Calculated properties

Calculations on the complex formed by La substituting for Zr and the O vacancy in ordered Hf0.5Zr0.5O2 [Pc, #7] (O site, 1 Hf + 2 Zr neighbours at a mean 2.11 Å, net moment 1 μB at charge 0 and 0 μB at charge -1) with DD-r2SCAN + one-dimensional multiphonon theory with HSE06 coupling (remark: such values missed their lab check badly, and real capture can be far faster) yield a σ_n(T = 300 K) for direct multiphonon capture of an electron at a defect of charge 0 of 4.2e-16 cm².
With PBEsol ΔSCF on HSE06 geometries, we obtain for an O atom (bonded to 2 Si at 1.65 Å with an angle of 127°; 2.5 Å from the defect's centre; 1.4 Å into the Si0.5Ge0.5 from the interface) at interstitial H (charge 0; spin moment 1 μB; 0.6 Å into the amorphous SiO2 from the interface) in a stack of SiO2 on Si0.5Ge0.5(001) biaxially strained to the Si lattice constant (remark: atoms' shifts narrowly missed their lab check; one small model of the interface; the alloy is an ordered stand-in; the mean of any spin-split line; includes a wider rearrangement of the stack; includes this model's interface dipole) an O 1s BE shift (reference: mean peak position inside the amorphous SiO2, defect absent) of -1.31 eV.
Calculations on wurtzite GaN with Zn on 8.33% of the cation sites and Hf on 8.33% of the cation sites ((0001) film at +2% biaxial strain, one quasi-random Ga40Zn4Hf4N48 cell) with DFT (LDA) (remark: the same calculation in r2SCAN+rVV10 missed its lab check) yield a high-frequency dielectric constant perpendicular to the c axis of 6.16 and an out-of-plane optical dielectric constant (parallel to c) of 6.31.
Calculations on one hydrogen atom on free-standing monolayer hexagonal BN with a 21.8° tilt boundary made of pentagons and heptagons, with B–B bonds (the relaxed defect's faces differ, one named the top side) with transition-state theory on r2SCAN+rVV10 (remark: not checked against measurements; the atom probably desorbs more easily than it passes; rough, by a factor of ten or more; no tunnelling) yield a log10 of the rate of crossing the barrier through the sheet in s⁻¹, from where it lands from above, 25 °C of -16.3, a log10 of the prefactor for crossing the barrier through the sheet in s⁻¹ (from where it lands from above, 25 °C) of 11.8, a log10 of the rate of crossing the barrier through the sheet in s⁻¹, from where it lands from above, 400 °C of 0.2 and a log10 of the prefactor for crossing the barrier through the sheet in s⁻¹ (from where it lands from above, 400 °C) of 12.6.
Calculations on the aqueous cleavage of the Si-O bond of Si(C(CH3)3)(CH3)2-OSiH3 (a cluster model of a silylated oxide or low-k film) by HF with H3O⁺ (3 further explicit waters, etchant at 1 mol/L, its parts already together, direct path with no adduct) with r2SCAN-D4/SMD//B3LYP-D4 (remark: this method missed its lab check; the change with temperature is unreliable) yield a log10 of the pseudo-first-order Eyring rate constant per bond in s⁻¹ at 80 °C and 1 mol/L preassociated etchant of -4.6.
With LAK on r2SCAN geometries, we obtain for a Zn atom (bonded to 4 O at 1.92 to 2.10 Å) (the lower in coupling of 2 such) in amorphous gallium zinc oxide with an atomic Ga:Zn ratio of 1:2 (no defects, quench #6) (remark: such values missed their lab check; a learned potential made the glass) a ⁶⁷Zn C_Q of -12.3 MHz.
With DFT-HSE06, we obtain for the complex formed by Si substituting for Al and Zr substituting for Al in α-aluminium oxide [R-3c, #167] (lowest-energy configuration for each charge state) (remark: not checked against measurements) a lowest principal elastic dipole moment at charge -2 and E_F = E_v (positive sign: defect expands the lattice) of 16.2 eV, an intermediate principal value of the force dipole tensor (elastic dipole, positive for dilation of the crystal) in the -2 charge state, E_F at the valence band top of 57.6 eV and a largest elastic dipole eigenvalue at charge -2, Fermi energy at the valence-band maximum (positive if the lattice expands) of 57.6 eV.
Calculations on Sb substituting for N in wurtzite aluminum nitride (net spin moment: 0 μB for charge +6, 1 μB for charge +5) with DFT-r2SCAN (remark: one charge is never the lowest (negative U); an unsure charge correction; this method missed its lab check) yield a charge-state transition level (6+/5+) referenced to the VBM of 0.18 eV and a charge-state transition level (6+/5+) under the CBM of 4.72 eV.
Calculations on an ordered monolayer of the thiol C6H5F9S (R-SH → RS* + ½ H2, R = 1H,1H,2H,2H-perfluorohexyl) on bare (110)-oriented NiAl surface (grafting density 2.89 molecules/nm², 1 per simulation cell) with r2SCAN+rVV10 on rev-vdW-DF2 geometries (remark: this kind of calculation missed its lab check; such changes were mostly too negative) yield an overlayer-induced change in work function ΔW of -0.22 eV.
With binary-encounter-Bethe (BEB) theory on G0W0 levels//ωB97X-D3(BJ), we obtain for gaseous GeMe3(SMe) (name: (methanethiolato)trimethylgermane) (remark: not checked against measurements) an electron-impact ionisation rate coefficient for Maxwellian electrons at kT = 2 eV of 7.2e-16 m³/s, an electron-impact ionisation rate coefficient for Maxwellian electrons at kT = 3 eV of 5.3e-15 m³/s, an electron-impact ionisation rate coefficient for Maxwellian electrons at kT = 5 eV of 3.2e-14 m³/s and an electron-impact ionisation rate coefficient for Maxwellian electrons at kT = 10 eV of 1.6e-13 m³/s.
Calculations on a zero-bias MIM junction of FE Hf0.5Zr0.5O2(001) (Pca2_1) with Mo(110) on both sides (8 cation planes thick, ordered alloy, bcc Mo strained to fit the film, abrupt single-domain model, polarization counted from cubic fluorite, with W in place of all the outermost cations and 1 O added for each outermost cation at its top interface, polarized away from the top interface) with r2SCAN+rVV10 (remark: not checked against measurements; the film became distorted at an interface) yield an out-of-plane electric field E_z inside the film (negative if antiparallel to P) of -5.6 MV/cm.
With r2SCAN+rVV10, we obtain for F-covered InP(110) at a coverage of 20.4 F atoms/nm², starting from the clean surface (cell area 1.47 nm²) (remark: a rebuilt layer, which a real surface needn't reach; this method missed its lab check on level shifts) a highest occupied energy level in the top half of the slab with respect to vacuum of -6.95 eV and a conduction band edge of the slab's upper half on the absolute (vacuum) scale of -5.02 eV.
Calculations on the complex formed by B substituting for C and Be substituting for Si in 4H-silicon carbide [P6_3mc, #186] (4H polytype, charge 0, spin 1/2, on the hexagonal site of Si and the quasi-cubic site of C, about Cs symmetry, nucleus: Si with 3 C at 1.87 to 1.90 Å and 1 B at 1.93 Å, 1.93 Å from the atom with the most spin) with PBEsol on HSE06 geometries (remark: this charge is never the stable one; probably depends on the cell's size) yield an integrated spin magnetization in the atom's Voronoi volume of 0.003 electrons.
Calculations on 2H-WS2 (space group P63/mmc) with Tc replacing 4.17% of the W atoms (7.7×10²⁰ cm⁻³) (bulk vdW solid, neutral dopant array, undoped-host lattice parameters from r2SCAN+rVV10, site point group mm2, SOC off) with r2SCAN on r2SCAN+rVV10 geometries (remark: not checked against measurements; another form is close in energy, and other methods may prefer it) yield a magnetic moment per impurity atom of 0.99 μB, an atom-resolved magnetic moment M(Tc) of 0.46 μB and a contribution of Tc's neighbours to the magnetic moment of 0.11 μB.
Calculations on Ta-vacancy-assisted migration of Ta-site Re in WC-type tantalum mononitride (path: the lowest for long-range travel within one plane) with RPBE (remark: not checked against measurements) yield a migration barrier of 3.35 eV.
With rev-vdW-DF2//r2SCAN+rVV10, we obtain for the etch step (*N)2(*NH)SiF + HF(g) + NH3(g) → (*N)(*NH)SiF2 + *NH + NH3(g) (HF breaking the Si-N back bond (to *N), with NH3 as the proton's relay) on amorphous Si3N4 with 4.3 × 10¹⁴ F/cm² and 4.3 × 10¹⁴ NH/cm² (at the Si atom initially bonded to one F (1.59 Å) and three N (1.69, 1.80, 1.84 Å), 1.84 Å bond cleaved, 1.16 nm² surface cell) (remark: r2SCAN+rVV10 missed its lab check on barriers; its edge-sharing tetrahedra may be unusually reactive; one patch of a glass that a learned potential made; one site of one small amorphous model; the surface is metastable, as it has a lower form) a kinetic barrier relative to an intermediate state of 0.46 eV, a transition state energy E_TS referenced to the free reactants of -1.01 eV, a reverse activation energy relative to the adsorbed products of 1.38 eV and an effective barrier (largest energy rise from an earlier to a later state along the pathway, including desorption) of 0.47 eV.
Calculations on the reaction B-N + H2S → B-SH + H-N of one molecule with one B-N bond in amorphous sp²-bonded BN (at one 1.51 Å bond picked as typical, with the attacked B bonded to 3 N, and the leaving N to 3 B at angles of 102° and 125° to the bond) with r2SCAN+rVV10 (remark: barely checked against measurements; the glass is a bond-switching model; probably about 0.2 eV too low, to judge by coupled cluster on molecules; the highest of 3 saddles; a higher saddle may lie on the way) yield a ΔE‡ (relative to the separated gas molecule and glass) of 2.87 eV and an E_a (from the molecule's lowest state next to the bond) of 3.03 eV.
Calculations on a surface W atom (bonded to 10 W, and to F of the adsorbate; level with the adsorbate-free surface's top heavy atom; one of 3 alike) beside intact adsorbed hexafluorobutadiene on bare W(110) (coverage 0.88 per nm²) with r2SCAN ΔSCF on r2SCAN+rVV10 geometries (remark: its lab check passed, but had no case like this; at best metastable, as a reacted form is lower) yield a W 4f7/2 binding energy (referenced to the Fermi level, calibrated to one measured line) of 31.38 eV, a W 4f7/2 core-level shift with respect to the substrate line of -0.01 eV, a W 4f7/2 XPS shift due to initial-state effects, measured from the substrate's own peak of 0.17 eV and a relaxation contribution to the W 4f7/2 chemical shift with respect to the substrate peak of -0.18 eV.
Calculations on the etch step (*C)2(*CH)CH + HCl(g) → (*C)2(*CH)CCl + H2(g) (HCl replacing H) on diamond(100)-(2×1) with 1 H per dimer carbon (2 per dimer) (in-plane cell area of 1.01 nm²) with HSE06-D3(BJ)//r2SCAN+rVV10 with a CCSD(T) cluster correction (remark: r2SCAN+rVV10 missed its lab check on barriers) yield an E(TS) − E(adsorbed reactants) of 3.86 eV, a transition state energy E_TS referenced to the free reactants of 3.72 eV, a reverse activation energy relative to the adsorbed products of 3.15 eV and an effective barrier (largest energy rise from an earlier to a later state along the pathway, including desorption) of 3.86 eV.
With DFT-r2SCAN, we obtain for an O atom (bonded to 4 Zn; 3.20 Å from the defect) at interstitial H (charge -1; as H on metal; nearest metals Zn at 1.6 Å, Zn at 1.7 Å, Zn at 2.8 Å, Zn at 3.1 Å and Zn at 3.2 Å) in amorphous indium zinc oxide with an atomic In:Zn ratio of 1:3 (remark: not checked against measurements; a learned potential made the glass; usually not the lowest form at this charge; includes a lasting rearrangement of the glass; without the cell's charged background, about 0.2 eV higher per unit of positive charge; with the core hole its sign may differ) a ΔE_B(O 1s, initial state) with respect to the pristine-film O average of 0.18 eV and an initial-state chemical shift of the O 1s XPS binding energy from the same atom's defect-free value of 0.15 eV.
Calculations on [Cr(SO4)2(H2O)4]⁻ dissolved in water (octahedral, quartet, ligand bound by 2 sulfuryl O; ligand, in any protonation state: sulfate) with ωB97M-V/SMD//B3LYP-D4 with no outer waters yield a HOMO level of -10.142 eV, a LUMO energy level (E_LUMO, potentially a diffuse state) of 0.299 eV, a solvation free energy (continuum model) of -374.5 kJ mol⁻¹ and a μ (center-of-mass origin) of 4.49 D.
Calculations on an In atom (bonded to 7 O at 2.14 to 2.50 Å; 3.0 Å from the defect's centre; 1.7 Å into the amorphous InGa3Zn2O8 from the interface) at a Ga vacancy with added 3 H (charge 0; 2.5 Å into the amorphous InGa3Zn2O8 from the interface) in a stack of amorphous HfO2 on an amorphous InGa3Zn2O8 substrate with PBEsol ΔSCF on HSE06 geometries (remark: atoms' shifts narrowly missed their lab check; one small model of the interface) yield a ΔBE (In 3d, same atom, with defect minus without) of 0.09 eV, an initial-state contribution to the In 3d core-level shift relative to the same atom without the defect of 0.05 eV and a final-state term of ΔE_B(In 3d) relative to the same atom in the defect-free model of 0.04 eV.
Calculations on AlN (wurtzite), Ga content 16.7% and Y content 16.7% of cation sites (0 GPa, Al32Ga8Y8N48 quasirandom supercell, single configuration) with HSE06 on r2SCAN+rVV10 geometries (remark: this method missed its lab check) yield a calculated E_g (counting any defect levels) of 4.1 eV.
With rev-vdW-DF2, we obtain for CH2CCH2O on Co(0001) (remark: this method missed its lab check) a formation energy taking CH4(g), H2O(g) and H2(g) as reference states of 3.20 eV.